Calculated properties

Tl2MoO4 in Fddd was studied in r²SCAN, where its maximum eigenvalue of the hole effective-mass tensor equals 7.63 mₑ, its energy separation between the highest and second-highest valence bands at the VBM k-point equals 0.32 eV, its smallest splitting between the lowest and next conduction bands near the conduction band minimum equals 0.15 eV and its smallest separation ΔE_min to the next band for near-edge hole states equals 0.00 eV. the iron gallium nitride Fe₇GaN₈ in F4̄3m was studied in r²SCAN, where its maximum eigenvalue of the hole effective-mass tensor equals 1.54 mₑ, its energy separation between the highest and second-highest valence bands at the VBM k-point equals 0.39 eV, its smallest splitting between the lowest and next conduction bands near the conduction band minimum equals 0.26 eV, its smallest separation ΔE_min to the next band for near-edge hole states equals 0.15 eV, its energy separation between the CBM and the opposite-spin conduction band edge equals 0.00 eV and its depth of the highest opposite-spin valence state below the valence band maximum equals 0.00 eV. AsCdO₆Sb in P312 was studied in r²SCAN, where its maximum eigenvalue of the hole effective-mass tensor equals 7.74 mₑ, its energy separation between the highest and second-highest valence bands at the VBM k-point equals 0.20 eV, its minimum vertical separation between the two lowest conduction bands near the CBM equals 3.55 eV and its smallest separation ΔE_min to the next band for near-edge hole states equals 0.01 eV. Within r2SCAN+rVV10, GeHg₂Se₄ in Pc is found to have a maximum eigenvalue of the hole effective-mass tensor of 1.54 mₑ, an energy separation between the highest and second-highest valence bands at the VBM k-point of 0.16 eV, a smallest splitting between the lowest and next conduction bands near the conduction band minimum of 0.70 eV, a smallest separation ΔE_min to the next band for near-edge hole states of 0.07 eV and a heavier-carrier mean m* of 0.57 mₑ. Al₄GaO₂₀Sb₅ in C2/m was studied in r²SCAN, where its maximum eigenvalue of the hole effective-mass tensor equals 1.80 mₑ, its energy separation between the highest and second-highest valence bands at the VBM k-point equals 0.68 eV, its smallest splitting between the lowest and next conduction bands near the conduction band minimum equals 1.98 eV, its smallest separation ΔE_min to the next band for near-edge hole states equals 0.45 eV, its energy separation between the CBM and the opposite-spin conduction band edge equals 0.00 eV and its depth of the highest opposite-spin valence state below the valence band maximum equals 0.00 eV. Within r2SCAN+rVV10, MgIn2Te4 in I-42m is found to have a maximum eigenvalue of the hole effective-mass tensor of 0.69 mₑ, an energy separation between the highest and second-highest valence bands at the VBM k-point of 0.00 eV, a smallest splitting between the lowest and next conduction bands near the conduction band minimum of 1.21 eV and a smallest separation ΔE_min to the next band for near-edge hole states of 0.00 eV. the strontium copper scandium telluride SrCuScTe₃ in Cmcm was studied in r2SCAN+rVV10, where its maximum eigenvalue of the hole effective-mass tensor equals 0.98 mₑ, its energy separation between the highest and second-highest valence bands at the VBM k-point equals 0.09 eV, its smallest splitting between the lowest and next conduction bands near the conduction band minimum equals 0.15 eV, its smallest separation ΔE_min to the next band for near-edge hole states equals 0.02 eV and its electron DOS effective mass m*_DOS (limited) equals 0.76 mₑ. RaBaSn2O6 in Fm-3m was studied in r²SCAN, where its maximum eigenvalue of the hole effective-mass tensor equals 2.03 mₑ, its energy separation between the highest and second-highest valence bands at the VBM k-point equals 0.00 eV, its smallest splitting between the lowest and next conduction bands near the conduction band minimum equals 4.40 eV, its smallest separation ΔE_min to the next band for near-edge hole states equals 0.00 eV, its energy separation between the CBM and the opposite-spin conduction band edge equals 0.00 eV and its depth of the highest opposite-spin valence state below the valence band maximum equals 0.00 eV. Within r²SCAN, GeI₄Sn in P2/m is found to have a maximum eigenvalue of the hole effective-mass tensor of 2.16 mₑ, an energy separation between the highest and second-highest valence bands at the VBM k-point of 0.92 eV, a smallest splitting between the lowest and next conduction bands near the conduction band minimum of 0.40 eV, a smallest separation ΔE_min to the next band for near-edge hole states of 0.41 eV, an energy separation between the CBM and the opposite-spin conduction band edge of 0.00 eV and a depth of the highest opposite-spin valence state below the valence band maximum of 0.00 eV. Within r2SCAN+rVV10, the lithium copper sulfide Li₃CuS₂ in Ibam is found to have a maximum eigenvalue of the hole effective-mass tensor of 1.84 mₑ, an energy separation between the highest and second-highest valence bands at the VBM k-point of 0.44 eV, a smallest splitting between the lowest and next conduction bands near the conduction band minimum of 0.65 eV and a smallest separation ΔE_min to the next band for near-edge hole states of 0.37 eV. Within r²SCAN, TlLa5Te8 in I-4 is found to have a maximum eigenvalue of the hole effective-mass tensor of 11.635 mₑ, an energy separation between the highest and second-highest valence bands at the VBM k-point of 0.56 eV and an electron Fermi surface complexity factor of 0.8. Within r2SCAN+rVV10, BaAu2S2 in I41/amd is found to have a maximum eigenvalue of the hole effective-mass tensor of 2.60 mₑ, an energy separation between the highest and second-highest valence bands at the VBM k-point of 0.00 eV, a smallest splitting between the lowest and next conduction bands near the conduction band minimum of 0.00 eV and a smallest separation ΔE_min to the next band for near-edge hole states of 0.00 eV. Within r2SCAN+rVV10, the cesium tin selenide CsSnSe₃ in P1̄ is found to have a maximum eigenvalue of the hole effective-mass tensor of 4.11 mₑ, an energy separation between the highest and second-highest valence bands at the VBM k-point of 0.61 eV, a smallest splitting between the lowest and next conduction bands near the conduction band minimum of 0.77 eV, a smallest separation ΔE_min to the next band for near-edge hole states of 0.25 eV and a m*_max (electrons and holes, all directions) of 4.11 mₑ. Within r2SCAN+rVV10, CsIO₃ (cesium iodate) in Pmn2₁ is found to have a maximum eigenvalue of the hole effective-mass tensor of 1.31 mₑ, an energy separation between the highest and second-highest valence bands at the VBM k-point of 0.69 eV, a smallest splitting between the lowest and next conduction bands near the conduction band minimum of 0.34 eV, a smallest separation ΔE_min to the next band for near-edge hole states of 0.59 eV, an energy separation between the CBM and the opposite-spin conduction band edge of 0.00 eV and a depth of the highest opposite-spin valence state below the valence band maximum of 0.00 eV. stishovite (silica) in P4₂/mnm was studied in r²SCAN, where its maximum eigenvalue of the hole effective-mass tensor equals 1.83 mₑ, its energy separation between the highest and second-highest valence bands at the VBM k-point equals 0.88 eV, its smallest splitting between the lowest and next conduction bands near the conduction band minimum equals 1.11 eV and its smallest separation ΔE_min to the next band for near-edge hole states equals 0.80 eV. Ga3BO6 in Cm was studied in r²SCAN (remark: or more), where its maximum eigenvalue of the hole effective-mass tensor equals 50 mₑ. Within r2SCAN+rVV10, PbS₄Sb₂ in R3̄m is found to have a maximum eigenvalue of the hole effective-mass tensor of 0.76 mₑ, an energy separation between the highest and second-highest valence bands at the VBM k-point of 1.02 eV, a smallest splitting between the lowest and next conduction bands near the conduction band minimum of 0.72 eV, a smallest separation ΔE_min to the next band for near-edge hole states of 0.43 eV and a heavier-carrier mean m* of 0.75 mₑ. Within r2SCAN+rVV10, O₅SbV in P2₁/m (remark: or more) is found to have a maximum eigenvalue of the hole effective-mass tensor of 50 mₑ. Within r²SCAN, Cd3In2Te6 in R3 is found to have a maximum eigenvalue of the hole effective-mass tensor of 1.612 mₑ, an energy separation between the highest and second-highest valence bands at the VBM k-point of 0.03 eV and a heavier-carrier mean m* of 1.14 mₑ. NaSr2SbO in Pmma was studied in r²SCAN, where its maximum eigenvalue of the hole effective-mass tensor equals 1.11 mₑ, its energy separation between the highest and second-highest valence bands at the VBM k-point equals 0.67 eV, its smallest splitting between the lowest and next conduction bands near the conduction band minimum equals 0.38 eV, its smallest separation ΔE_min to the next band for near-edge hole states equals 0.00 eV, its energy separation between the CBM and the opposite-spin conduction band edge equals 0.00 eV and its depth of the highest opposite-spin valence state below the valence band maximum equals 0.00 eV. CaYAlO₄ (CALYO) in I4mm was studied in r²SCAN (remark: or more), where its maximum eigenvalue of the hole effective-mass tensor equals 50 mₑ. Within r2SCAN+rVV10, cesium silver antimony iodide double perovskite is found to have a maximum eigenvalue of the hole effective-mass tensor of 0.32 mₑ, an energy separation between the highest and second-highest valence bands at the VBM k-point of 0.90 eV, a smallest splitting between the lowest and next conduction bands near the conduction band minimum of 2.36 eV, a smallest separation ΔE_min to the next band for near-edge hole states of 0.80 eV and a heavier-carrier mean m* of 0.32 mₑ. Within r²SCAN, P₂S₆Sn in R3 (remark: or more) is found to have a maximum eigenvalue of the hole effective-mass tensor of 50 mₑ. Within r2SCAN+rVV10, the thallium tin sulfide Tl₄SnS₃ in I4cm is found to have a maximum eigenvalue of the hole effective-mass tensor of 0.69 mₑ, an energy separation between the highest and second-highest valence bands at the VBM k-point of 0.11 eV, a smallest splitting between the lowest and next conduction bands near the conduction band minimum of 0.03 eV, a smallest separation ΔE_min to the next band for near-edge hole states of 0.00 eV, an energy separation between the CBM and the opposite-spin conduction band edge of 0.00 eV and a depth of the highest opposite-spin valence state below the valence band maximum of 0.00 eV.